{"compound": "Si0.5Ge0.5(100)-(2×1):H surface with one H bonded to each dimer atom", "system": "recoil ejection of GeH from the surface, kick 50° from the outward normal at a random open azimuth to the group GeH as a whole, which has 2 Ge-Ge and 1 Ge-Si bonds to the surface and whose Ge lies 1.45 Å below the highest atom, 1.22 nm² cell at 0 K, one trajectory after a recoil of 9.039 eV", "method": "r2SCAN molecular dynamics", "kinetic energy of the GeH centre-of-mass motion normal to the surface after 18.22 fs [eV]": 3.19, "kinetic energy of the GeH centre-of-mass motion normal to the surface after 35.04 fs [eV]": 2.36, "kinetic energy of the GeH centre-of-mass motion normal to the surface after 57.9 fs [eV]": 1.49, "kinetic energy of the GeH centre-of-mass motion normal to the surface after 86.99 fs [eV]": 0.94, "kinetic energy of the GeH centre-of-mass motion normal to the surface after 119.75 fs [eV]": 0.70, "kinetic energy of the GeH centre-of-mass motion normal to the surface after 160.01 fs [eV]": 0.52}